First-principles data

compound  method  remark  result
SiClCH₃ adsorbate on Mo(110)  rev-vdW-DF2  some starts fell apart, so it may be short-lived  Bader charge on the adsorbate (net) -0.40 e; adsorbate-induced work function change, one adsorbate per 1.12 nm² 0.09 eV; upper end of the adsorbate's harmonic vibrational spectrum 3024 1/cm
CH₃C(CH)CHC(CH₂)CH₂ adsorbate on Ru(101̄5)  rev-vdW-DF2  -  Bader charge on the adsorbate (net) -0.62 e; adsorbate-induced work function change, one adsorbate per 1.35 nm² -0.53 eV; upper end of the adsorbate's harmonic vibrational spectrum 3069 1/cm